DFT results

| compound | case | theory | remark | transition-state energy relative to that on the clean surface, both referenced to the gas phase [eV] |
|---|---|---|---|---|
| reaction Ru(Me-amd)2(CO)2* + O* → Ru(CH3NC(CH3)NCH2)(Me-amd)(CO)2* + OH* on Ru(0001) precovered with 7.5 O per nm² | 1.59 nm² cell, Me-amd: N,N'-dimethylacetamidinate | optB88-vdW//rev-vdW-DF2 | the same calculation in rev-vdW-DF2 missed its lab check on clean surfaces' barriers; the clean surface was searched harder than the layer; the clean surface's cell may differ in width | 2.21 |
| *MoOF4 → *MoOF3 + *F on CH3*-precovered Mo(110), 7.1 CH3* nm⁻² | periodic surface cell of 1.12 square nanometres | r2SCAN+rVV10//rev-vdW-DF2 | the same calculation in rev-vdW-DF2 missed its lab check on clean surfaces' barriers; the barrier may be too high, as the path starts above the reactants' lowest state; the layer rearranges into a higher form than its reference, and a lower one may exist | 2.02 |
| CH3CH2OH* → CH3CH2O* + H* on Rh(111) at an hfac precoverage of 1.3 nm⁻² | 1.57 nm² cell, hfac: hexafluoroacetylacetonate | optB88-vdW//rev-vdW-DF2 | the same calculation in rev-vdW-DF2 missed its lab check on clean surfaces' barriers; the clean surface's cell may differ in width | -0.18 |
| reaction Ni(iPr-amd)2* → Ni(CH3CH(CH3)NC(CH2)NCH(CH3)CH3)(iPr-amd)* + H* on Ni/Si-terminated NiSi(111) precovered with 3.9 Cl per nm² | 1.54 nm² cell, iPr-amd: N,N'-diisopropylacetamidinate | RPBE//rev-vdW-DF2 | the saddle has no imaginary mode on a rigid slab; the surface itself rearranges; the layer rearranges into a higher form than its reference, and a lower one may exist; the search may have missed a lower arrangement of the layer; the clean surface was searched harder than the layer; it binds differently on the clean surface | 2.35 |
| CH3OH(ads) → CH3O(ads) + H(ads) on Me-amd-precovered (2.5 nm⁻²) Ir(111) | 1.61 nm² cell, Me-amd: N,N'-dimethylacetamidinate | r2SCAN+rVV10//rev-vdW-DF2 | the same calculation in rev-vdW-DF2 missed its lab check on clean surfaces' barriers; it binds differently on the clean surface; the clean surface's cell may differ in width | 0.00 |